First-principles data

CuSn4AuBi4 (C2) by GGA-PBE → a-axis length 6.680 Å, unit-cell parameter b 12.66 Å, c lattice constant 6.607 Å, ρ$_{calc}$ 9.338 g/cm^3, mean nearest-neighbour distance 2.889 Å, conventional unit-cell parameter β 90.01 deg
Co$_2$FeNi$_4$Pt (P4mm, No. 99) by GGA-PBE → a-axis length 3.599 Å, c lattice constant 7.205 Å, ρ$_{calc}$ 10.74 g/cm^3, mean nearest-neighbour distance 2.508 Å
Cd$_2$S$_3$SeZn$_2$ (Cm, No. 8) by GGA-PBEsol → a-axis length 14.89 Å, unit-cell parameter b 3.995 Å, c lattice constant 6.921 Å, ρ$_{calc}$ 4.836 g/cm^3, mean nearest-neighbour distance 2.386 Å, conventional unit-cell parameter β 117.7 deg
Cd3MgSn2O8 (Pm), +1% biaxial strain in the (100) plane by GGA-PBEsol → a-axis length 5.446 Å, unit-cell parameter b 3.203 Å, c lattice constant 9.956 Å, ρ$_{calc}$ 6.951 g/cm^3, mean nearest-neighbour distance 2.116 Å, distance from cadmium to the closest atom in its first coordination shell 2.214 Å
FeGe$_8$Lu$_4$ (Pmm2, No. 25) by GGA-PBE → a-axis length 3.977 Å, unit-cell parameter b 4.090 Å, c lattice constant 15.54 Å
MoN$_4$TiZr$_2$ (I-4m2, No. 119) by r²SCAN → a-axis length 4.461 Å, c lattice constant 8.817 Å, ρ$_{calc}$ 7.237 g/cm^3, mean nearest-neighbour distance 2.177 Å, distance from molybdenum to the closest atom in its first coordination shell 2.214 Å, longest Mo–X distance (X = first-shell neighbor) 2.232 Å
GeO$_6$PbTi$_2$ (I4mm, No. 107), -1% (001) biaxial strain by GGA-PBE → a-axis length 5.303 Å, c lattice constant 9.915 Å, ρ$_{calc}$ 5.617 g/cm^3, mean nearest-neighbour distance 1.948 Å, distance from titanium to the closest atom in its first coordination shell 1.718 Å, longest Ti–X distance (X = first-shell neighbor) 1.718 Å
FeSTe (P2$_1$/c, No. 14), under uniaxial strain of -1% in the [010] direction by GGA-PBE → a-axis length 5.895 Å, unit-cell parameter b 5.867 Å, c lattice constant 5.980 Å, ρ$_{calc}$ 6.944 g/cm^3, mean nearest-neighbour distance 2.396 Å, distance from tellurium to the closest atom in its first coordination shell 2.453 Å
Co$_7$CuNb$_4$ (P2/m, No. 10), under uniaxial strain of +0.5% in the [001] direction by GGA-PBE → a-axis length 4.742 Å, unit-cell parameter b 4.786 Å, c lattice constant 6.779 Å, ρ$_{calc}$ 9.150 g/cm^3, mean nearest-neighbour distance 2.493 Å, distance from niobium to the closest atom in its first coordination shell 2.755 Å
FeKO$_7$V$_2$ (P2/c, No. 13) by PBE+U → a-axis length 8.308 Å, unit-cell parameter b 4.972 Å, c lattice constant 7.010 Å, conventional unit-cell parameter β 101.7 deg
AlGa$_2$In$_3$P$_6$ (P3m1, No. 156), +2.4% (0001) biaxial strain by GGA-PBEsol → a-axis length 4.100 Å, c lattice constant 19.42 Å, ρ$_{calc}$ 4.093 g/cm^3, mean nearest-neighbour distance 2.431 Å, distance from gallium to the closest atom in its first coordination shell 2.351 Å, longest Ga–X distance (X = first-shell neighbor) 2.467 Å
Fe$_7$Ge$_4$ (P-6m2, No. 187) by GGA-PBE → a-axis length 4.064 Å, c lattice constant 9.945 Å, ρ$_{calc}$ 7.956 g/cm^3, mean nearest-neighbour distance 2.392 Å, distance from germanium to the closest atom in its first coordination shell 2.346 Å, longest Ge–X distance (X = first-shell neighbor) 2.675 Å
Au$_2$HgSn (P-6m2, No. 187), at 2 GPa by LDA → a-axis length 4.221 Å, c lattice constant 16.55 Å, ρ$_{calc}$ 13.91 g/cm^3, mean nearest-neighbour distance 2.771 Å, distance from mercury to the closest atom in its first coordination shell 2.790 Å, longest Hg–X distance (X = first-shell neighbor) 2.798 Å
NaCdNi2F7 (Imma) by PBE+U → a-axis length 7.251 Å, unit-cell parameter b 7.407 Å, c lattice constant 10.38 Å
Pb$_3$Se$_2$Te (P-3m1, No. 164), -1.5% (0001) biaxial strain by GGA-PBEsol → a-axis length 4.324 Å, c lattice constant 10.94 Å, ρ$_{calc}$ 8.504 g/cm^3, mean nearest-neighbour distance 3.069 Å, distance from selenium to the closest atom in its first coordination shell 3.045 Å, longest Se–X distance (X = first-shell neighbor) 3.049 Å
N$_3$TiVZr (P3m1, No. 156) by GGA-PBE → a-axis length 3.073 Å, c lattice constant 7.442 Å, ρ$_{calc}$ 6.332 g/cm^3, mean nearest-neighbour distance 2.143 Å
TiSiC2 (P3m1), +3% biaxial strain in the (0001) plane by GGA-PBEsol → a-axis length 3.274 Å, c lattice constant 10.37 Å, ρ$_{calc}$ 3.451 g/cm^3, mean nearest-neighbour distance 1.950 Å, distance from carbon to the closest atom in its first coordination shell 1.894 Å, longest C–X distance (X = first-shell neighbor) 2.068 Å
HfN$_3$Zr$_2$ (C2/m, No. 12), Immm ordering by GGA-PBEsol → a-axis length 5.547 Å, unit-cell parameter b 9.637 Å, c lattice constant 3.202 Å, ρ$_{calc}$ 9.573 g/cm^3, mean nearest-neighbour distance 2.248 Å
Mo$_2$S$_3$Se (P3m1, No. 156), under uniaxial strain of +3% in the [1-100] direction by PBE+D3(BJ) → a-axis length 3.247 Å, c lattice constant 12.19 Å, ρ$_{calc}$ 5.577 g/cm^3, mean nearest-neighbour distance 2.422 Å, distance from sulfur to the closest atom in its first coordination shell 2.398 Å, longest S–X distance (X = first-shell neighbor) 2.433 Å
AgNiSi$_4$ (P4/mmm, No. 123), at 6 GPa by GGA-PBE → a-axis length 3.722 Å, c lattice constant 6.579 Å, ρ$_{calc}$ 5.082 g/cm^3, mean nearest-neighbour distance 2.389 Å, average of the 8 shortest interatomic distances from the Ag site 2.640 Å
manganese tungsten oxide (MnWO4) (Cmmm), in the ferromagnetic phase by GGA-PBEsol → a-axis length 6.481 Å, unit-cell parameter b 6.784 Å, c lattice constant 2.920 Å, ρ$_{calc}$ 7.832 g/cm^3, mean nearest-neighbour distance 1.948 Å; vs experiment: MnWO4 (huebnerite, P2/c): density = 7.15 g/cm³
CoF2 (P42/mnm), -1.5% biaxial strain in the (001) plane by GGA-PBEsol → a-axis length 4.583 Å, c lattice constant 3.214 Å, ρ$_{calc}$ 4.770 g/cm^3, mean nearest-neighbour distance 1.972 Å, distance from fluorine to the closest atom in its first coordination shell 1.972 Å, longest F–X distance (X = first-shell neighbor) 2.047 Å; vs experiment: unstrained CoF2 (P42/mnm): density = 4.46 g/cm³ (298 K); unstrained CoF2 (rutile, P42/mnm): a = 4.7, c = 3.19 Å
Cd$_2$CsF$_6$Rb (Fm-3m, No. 225), under uniaxial strain of +2% in the [111] direction by GGA-PBE → a-axis length 9.086 Å, ρ$_{calc}$ 4.937 g/cm^3, mean nearest-neighbour distance 2.454 Å, distance from fluorine to the closest atom in its first coordination shell 2.271 Å, longest F–X distance (X = first-shell neighbor) 2.272 Å, average strain perpendicular to the loading direction -0.680 %
C$_4$GeSi$_4$Sn (Imm2, No. 44) by GGA-PBEsol → a-axis length 3.272 Å, unit-cell parameter b 3.273 Å, c lattice constant 24.34 Å, ρ$_{calc}$ 4.482 g/cm^3, mean nearest-neighbour distance 1.980 Å, distance from tin to the closest atom in its first coordination shell 2.135 Å
AlBN$_2$ (Cmm2, No. 35) by rev-vdW-DF2 → a-axis length 2.783 Å, unit-cell parameter b 6.779 Å, c lattice constant 4.977 Å, ρ$_{calc}$ 2.328 g/cm^3, mean nearest-neighbour distance 1.539 Å
chalcopyrite copper indium diselenide, under uniaxial strain of +0.8% in the [110] direction by GGA-PBEsol → a-axis length 5.788 Å, c lattice constant 11.55 Å, ρ$_{calc}$ 5.773 g/cm^3, mean nearest-neighbour distance 2.453 Å, distance from indium to the closest atom in its first coordination shell 2.620 Å, longest In–X distance (X = first-shell neighbor) 2.622 Å; vs experiment: unstrained CuInSe2 (chalcopyrite, I-42d): a = 5.785, c = 11.56 Å (298 K), density = 5.65 g/cm³
CsInHf2Se6 (Amm2), at 4 GPa by GGA-PBEsol → a-axis length 9.994 Å, unit-cell parameter b 7.317 Å, c lattice constant 7.282 Å, ρ$_{calc}$ 6.727 g/cm^3, mean nearest-neighbour distance 2.660 Å, average of the 5 shortest interatomic distances from the Cs site 3.603 Å
CaCu$_4$Lu$_2$Zr (R-3m, No. 166) by GGA-PBE → a-axis length 4.777 Å, c lattice constant 23.89 Å, ρ$_{calc}$ 7.761 g/cm^3, mean nearest-neighbour distance 2.827 Å, distance from zirconium to the closest atom in its first coordination shell 2.777 Å, longest Zr–X distance (X = first-shell neighbor) 2.881 Å
K$_2$NbO$_6$Sb (Pmm2, No. 25), -2% (100) biaxial strain by GGA-PBEsol → a-axis length 4.011 Å, unit-cell parameter b 7.770 Å, c lattice constant 3.925 Å, ρ$_{calc}$ 5.279 g/cm^3, mean nearest-neighbour distance 2.122 Å, distance from niobium to the closest atom in its first coordination shell 1.942 Å
Gd2Si2O7 (C2/m) by PBE+U → a-axis length 7.023 Å, unit-cell parameter b 9.214 Å, c lattice constant 4.802 Å, conventional unit-cell parameter β 101.6 deg
Co$_3$FeMn$_2$Ni$_6$ (Pmm2, No. 25) by GGA-PBE → a-axis length 3.547 Å, unit-cell parameter b 3.549 Å, c lattice constant 10.71 Å, ρ$_{calc}$ 8.559 g/cm^3, mean nearest-neighbour distance 2.500 Å, distance from manganese to the closest atom in its first coordination shell 2.491 Å
Mo2SeTe3 (P3m1), -1% biaxial strain in the (0001) plane by rev-vdW-DF2 → a-axis length 3.444 Å, c lattice constant 13.97 Å, ρ$_{calc}$ 7.566 g/cm^3, mean nearest-neighbour distance 2.662 Å, distance from tellurium to the closest atom in its first coordination shell 2.712 Å, longest Te–X distance (X = first-shell neighbor) 2.724 Å